Simulation summary

r2SCAN run on BaZrO3 (Pm-3m, No. 221), cubic perovskite structure, stretched along [111] with the remaining stresses relaxed to zero (remark: past the first instability in r2SCAN) finished: d(Ba–O) of the most stretched bond at tensile strain ε = 22.5% = 3.395 angstrom, d(Ba–O) of the most stretched bond at tensile strain ε = 25% = 3.445 angstrom, d(Ba–O) of the most stretched bond at tensile strain ε = 27.5% = 3.496 angstrom, d(Ba–O) of the most stretched bond at tensile strain ε = 30% = 3.548 angstrom, d(Ba–O) of the most stretched bond at tensile strain ε = 32.5% = 3.600 angstrom, d(Ba–O) of the most stretched bond at tensile strain ε = 35% = 3.652 angstrom